We ran PBEsol on Sn6SiGe (P-4m2) (2 + 2 superlattice) and found that its density of states within about 0.4 eV of the Fermi level is 0.096 states/eV per atom.

We ran PBEsol on Pt2SSeTe2 (P3m1) and found that its density of states within about 0.4 eV of the Fermi level is 0.316 states/eV per atom.

When Hf4H7O (P-43m) is calculated with AM05, the density of states within about 0.4 eV of the Fermi level is 0.287 states/eV per atom.

We ran r2SCAN on FeCoB2 (Pmn2_1) and found that its density of states within about 0.4 eV of the Fermi level is 0.485 states/eV per atom, its spin polarisation near the Fermi level is -34.54 % and its largest spin moment on one atom is 1.855 μB.

When Co2AgPd (P-6m2) (1 + 1 superlattice) is calculated with PBEsol, the density of states within about 0.4 eV of the Fermi level is 1.132 states/eV per atom, the spin polarisation near the Fermi level is -72.73 % and the largest spin moment on one atom is 1.914 μB.

When CoMn (P-6m2) is calculated with RPBE, the density of states within about 0.4 eV of the Fermi level is 1.344 states/eV per atom.

When Ti2TaVMo2 (Pmma) (2 + 2 superlattice) is calculated with WC, the density of states within about 0.4 eV of the Fermi level is 0.884 states/eV per atom.

When CoRhNi2Cu2 (Pmm2) (2 + 2 superlattice) is calculated with PBE, the density of states within about 0.4 eV of the Fermi level is 1.229 states/eV per atom, the spin polarisation near the Fermi level is -52.06 % and the largest spin moment on one atom is 1.731 μB.

When Y2In (P63/mmc) is calculated with LAK (remark: doubtful), the density of states within about 0.4 eV of the Fermi level is 0.961 states/eV per atom.

We ran PBEsol on Fe2CoNi (P4/mmm) and found that its density of states within about 0.4 eV of the Fermi level is 1.100 states/eV per atom, its spin polarisation near the Fermi level is -40.20 % and its largest spin moment on one atom is 2.571 μB.

We ran LDA on Mn2Fe2Pt2CoNi (Pm) (1 + 1 superlattice) (remark: doubtful: the average over energy may be far from the value at the Fermi level itself, and can even change the other way) and found that its density of states within about 0.4 eV of the Fermi level is 1.301 states/eV per atom.

We ran PBEsol on In2Al2PNSb2 (P3m1) (2 + 2 superlattice) and found that its density of states within about 0.4 eV of the Fermi level is 0.141 states/eV per atom.

When Mg2Cu2SnSb (P-4m2) (1 + 1 superlattice) is calculated with rev-vdW-DF2, the density of states within about 0.4 eV of the Fermi level is 0.259 states/eV per atom.

We ran PBEsol on Ge2NbSiC2Sn2 (P3m1) (2 + 2 superlattice) and found that its density of states within about 0.4 eV of the Fermi level is 0.478 states/eV per atom.

We ran PBE on HfNb2TiSi8 (Amm2) and found that its density of states within about 0.4 eV of the Fermi level is 0.408 states/eV per atom.

We ran PBEsol on Ti4AlGaC2 (P-3m1) (2 + 2 superlattice) and found that its density of states within about 0.4 eV of the Fermi level is 0.387 states/eV per atom.